Li6SrIr intermetallic in R-3m, #166
functional: r2SCAN meta-GGA
density: 3.15 g/cm3
signed distance to the hull of all other phases (positive above): 116 meV/atom
cohesive energy: 2.29 eV per atom
electronic density of states at the Fermi level N(EF): 0.47 per eV per atom

Sr3TiBi5 intermetallic in P6_3/mcm, #193
functional: r2SCAN+rVV10
formation energy: -0.7 eV per atom

CaInN (calcium indium nitride) in Cmcm, #63
functional: r2SCAN+rVV10
V/N: 18 Å^3/atom

GaRhO3 in R3m
functional: DD-r2SCANH with spin-orbit coupling
calculated electronic band gap: 3.6 eV

CrSeI in F-43m, #216
functional: r2SCAN+rVV10
net magnetization: 1.0 Bohr magnetons per atom

LiAgHgI4 in I-4
functional: DD-r2SCANH with spin-orbit coupling
calculated electronic band gap: 3.0 eV

SrIn2P2 in R-3m
functional: r2SCAN meta-GGA
electron effective mass for density of states calculations: 0.105 m0
lightest principal electron mass: 0.087 m0
m*e along the heaviest axis: 0.129 m0
energy of the next band above the CBM at the same k-point, relative to the CBM: 1.03 eV
m*_DOS,h: 0.285 m0
hole effective mass in the lightest direction: 0.076 m0

ThScIn6 intermetallic in Fm-3m, #225
functional: r2SCAN+rVV10
density: 8.17 g/cm3
signed distance to the hull of all other phases (positive above): 39 meV/atom
cohesive energy: 3.71 eV per atom
electronic density of states at the Fermi level N(EF): 0.42 per eV per atom

SrNiIn4 intermetallic in Cmcm, #63
functional: r2SCAN meta-GGA
formation energy: -0.4 eV per atom

Hg3Ga intermetallic in Pm-3m, #221
functional: r2SCAN meta-GGA
density: 11.61 g/cm3
electronic density of states at the Fermi level N(EF): 0.285 per eV per atom

Be5As6 (beryllium arsenide) in I-4m2, #119, temperature: 300
functional: Boltzmann equation in PET-MAD, on a structure that the potential relaxed and DFT didn't
relative coherence contribution to the lattice thermal conductivity at room temperature (BTE, machine-learned potential): 1 %
four-phonon scattering fraction for heat-carrying phonons at room temperature (BTE, MLIP): 16 %
Λ50 at room temperature (phonon BTE, MLIP): 47.7 nm

Li2AlO2F in P63/mmc
functional: r2SCAN meta-GGA
V/N: 8 Å^3/atom

PaRuSn intermetallic in P-62m, #189
functional: r2SCAN meta-GGA
density: 11.93 g/cm3
signed distance to the hull of all other phases (positive above): -42 meV/atom
cohesive energy: 5.88 eV per atom
electronic density of states at the Fermi level N(EF): 0.41 per eV per atom

AgRhS2 (silver rhodium sulfide) in P-31m, #162
functional: HSE06 hybrid DFT
calculated smallest direct band-gap energy Eg,dir: 1.79 eV

half-Heusler NiMgSb
functional: r2SCAN meta-GGA
minimum plasma frequency over polarization directions: 5.88 eV
flat-surface solar absorptance: 45 %
plasmonic quality factor −ε1/ε2 at 633 nm: 0.39
reflectance R at λ = 633 nm: 43 %
daylight transmittance at a film thickness of 10 nm: 76 %
absolute reflectance anisotropy between polarizations at 633 nm: 0 points

Ca2Pt3 intermetallic in Immm, #71
functional: phonons alone in r2SCAN, at 300 K
mean free path of conduction electrons at room temperature with the r2SCAN meta-GGA: 20.9 nm

BiRbSbF7 in Pmn2_1, #31
functional: r2SCAN meta-GGA
remark: without LO-TO splitting
maximum zone-center phonon frequency (no LO-TO splitting): 545 1/cm

CsGeBr2Cl in Cmcm
functional: r2SCAN+rVV10
calculated Kane energy parameter of the lowest vertical band-to-band transition: 2.90 eV

WP in P-6m2
functional: DFT (PBEsol)
electrical resistivity due to phonon scattering at room temperature along the least resistive direction, with spin-orbit interaction: 7.48 uOhm cm
resistivity anisotropy ρ_max/ρ_min with SOC: 1.7
resistivity of a square wire of width 8 nm at room temperature, including spin-orbit coupling: 14.5 uOhm cm

NbSBr in R3m, #160
functional: r2SCAN+D4
calculated Kane energy parameter of the lowest vertical band-to-band transition: 0.89 eV

KBe2F5 (potassium beryllium fluoride) in P321, #150
functional: HSE06 hybrid DFT
calculated electronic band gap: 9.6 eV

MgAl2Se4 in R-3m
functional: r2SCAN+rVV10
density: 3.90 g/cm3
signed distance to the hull of all other phases (positive above): 23 meV/atom
cohesive energy: 4.00 eV per atom

TiTcAl6 in Cmmm
functional: r2SCAN meta-GGA
formation energy: -0.4 eV per atom

ErCoSi2 (erbium cobalt silicide) in Cmcm, #63
functional: the free ion's multiplets
theoretical free-ion effective moment per f ion at room temperature: 9.6 μB